Calculated properties

When Hg incorporated on the Si sublattice in alpha-quartz SiO2 [No. 154] (charge +1, spin 3/2, about C1 symmetry, nucleus: Hg with 2 O at 1.93 to 1.98 Å, part of the defect, 2.49 Å from the atom with the most spin) is calculated with PBEsol on HSE06 geometries (remark: a lower, rearranged state exists; the ground state is unsure; the isotropic part lacks core polarization), the isotropic ¹⁹⁹Hg hyperfine coupling a is 583 MHz and the axial ¹⁹⁹Hg hyperfine coupling b (A∥ = a + 2b) is -22.1 MHz.